orthorhombic ordered Mg₀.₇₅Hg₀.₂₅O [Cmmm] by r2SCAN -> ΔE_hull 171 meV/atom, cohesive energy 4.28 eV/atom, mass per unit volume 6.52 g/cc, formation enthalpy with spin-orbit coupling -2.158 eV/atom
hexagonal Ca₄OCl₆ [P6₃mc] by r2SCAN -> ΔE_hull 0.0 meV/atom, cohesive energy 4.57 eV/atom, mass per unit volume 2.66 g/cc
BiInGeO5 [C2/c] by r2SCAN -> ΔE_hull 50 meV/atom, cohesive energy 4.50 eV/atom, mass per unit volume 7.31 g/cc, formation enthalpy with spin-orbit coupling -1.588 eV/atom
monoclinic MgMnF₄ [P2₁/c] by r2SCAN+U -> ΔE_hull 7 meV/atom, mass per unit volume 3.59 g/cc